We ran ωB97M-V//r2SCAN+rVV10 on the reaction O-H* + Hf(NEtMe)4 → O-Hf(NEtMe)3* + HNEtMe (first ligand exchange) on amorphous SiO2 with 4.1×10¹⁴ OH/cm² (1.45 nm² cell) (remark: not checked against measurements; one patch of a glass that a learned potential made) and found that its E_ads before reaction (negative = bound) is -1.42 eV, its overall reaction energy, from separated reactants to separated products is -2.05 eV, its reaction energy to the adsorbed product state, referenced to the separated reactants, before desorption is -2.51 eV and its E_des (product) is 0.46 eV. When the etch step (*Si)3SiH + Cl2(g) → (*Si)2SiHCl + *SiCl (Cl2 breaking the Si-Si back bond) on Si(111), with one H on each top Si atom (1.15 nm² cell) is calculated with HSE06-D3(BJ)//r2SCAN+rVV10 (remark: not checked against measurements), the E_ads before reaction (negative = bound) is -0.24 eV and the E_rxn at the lowest-energy site found, separated reactants → product is -0.78 eV.